Within EAM (force field), A15 Mo3Al (Pm-3n, cubic) (-2.4% biaxial strain parallel to (001)) is found to have an energy difference ΔE with respect to the unstrained lattice of 25.63 meV per atom and an average in-plane stress (tensile positive) of -10.67 GPa.
Within PBEsol, cubic Cu2AgSn (Fm-3m, cubic) is found to have a ρ of 9.595 g/cc, a mean nearest-neighbor separation of 2.709 angstrom, an a of 6.256 angstrom and a ⟨d_NN⟩ (Ag site, 8-fold coordination) of 2.709 angstrom.